Calculated properties

amorphous multicomponent oxide with In, Ga and Zn cations in a mole ratio of 1:2:1, Ga atom (bonded to 4 O; 2.20 Å from the defect) at an O vacancy holding one H (charge +1; as H on metal; the missing O was bonded to 3 In and 1 Ga; nearest metals In at 1.9 Å, In at 2.5 Å, In at 2.6 Å, Ga at 2.7 Å and Zn at 3.0 Å) by HSE06 on r²SCAN geometries (remark: such values missed their lab check; a learned potential made the glass; includes a lasting rearrangement of the glass) => nuclear quadrupole coupling constant C_Q of ⁷¹Ga -22.0 MHz